{"compound": "Li2Ca5F12 (lithium calcium fluoride)", "space_group": "#12", "method": "r²SCAN", "r2SCAN E_g w/o SOC [eV]": 7.27}
{"compound": "Rb2WCl2F4", "space_group": "#12", "method": "r²SCAN+U shifted to the HSE06 gap", "zero-frequency electronic refractive index": 1.64, "high-frequency dielectric constant ε_∞": 2.68, "n(589 nm)": 1.66, "long-wavelength refractive-index anisotropy": 0.120, "birefringence (λ = 589 nm)": 0.133, "absorption threshold for vertical transitions at α = 1 μm⁻¹ [eV]": 3.95}
{"compound": "Zr5Sn3B (zirconium tin boride)", "space_group": "#193", "method": "r²SCAN", "mean Zr Bader volume [Å^3]": 16.0, "mean Sn Bader volume [Å^3]": 29.5, "mean B Bader volume [Å^3]": 15.7}
{"compound": "Rb-Ga-Bi compound RbGa2Bi2", "space_group": "#139", "method": "r²SCAN+rVV10", "interband part of Im ε(ω) at a photon energy of 0.5 eV": 0.97, "interband part of Im ε(ω) at a photon energy of 0.75 eV": 1.5, "interband part of Im ε(ω) at a photon energy of 1 eV": 2.4, "interband part of Im ε(ω) at a photon energy of 1.25 eV": 3.9, "interband part of Im ε(ω) at a photon energy of 1.5 eV": 9.3, "interband part of Im ε(ω) at a photon energy of 2 eV": 13}
{"compound": "calcite-type manganese carbonate", "method": "r²SCAN+U", "splitting between the top valence band and the next same-spin band [eV]": 0.09}
{"compound": "SrMn2Cl6 (strontium manganese chloride)", "space_group": "#162", "method": "r²SCAN+U+rVV10", "hull distance [meV atom⁻¹]": 18, "density [g/cm³]": 2.97}
{"compound": "Y8GeTe3Se3", "space_group": "#166", "method": "r²SCAN+rVV10", "E_f [eV/atom]": -1.60}
{"compound": "indium fluoride", "space_group": "#63", "method": "r²SCAN", "E_f [eV/atom]": -2.79, "observed": "InF3 (R-3c): formation enthalpy = -1189.9 kJ/mol (298 K)"}
{"compound": "LaPdPtSb2", "space_group": "P4/nmm", "method": "r²SCAN", "bulk resistivity times mean free path along the axis where the product is largest [×10⁻¹⁶ Ω m²]": 61.4}
{"compound": "Tl2Y4Cu4S9 (thallium yttrium copper sulfide)", "space_group": "#12", "method": "r²SCAN", "NN Cu–S separation [Å]": 2.33, "NN Y–S separation [Å]": 2.68, "NN Tl–S separation [Å]": 3.15}
{"compound": "Sc-Pd-Cu compound Sc4PdCu3", "space_group": "#123", "method": "r²SCAN", "position of the reflectivity dip [nm]": 470, "reflectance R(λ_dip) [%]": 26}
{"compound": "Y2Ti2Ge2C", "space_group": "#139", "method": "r²SCAN", "Fermi-level density of states [per eV per atom]": 0.36}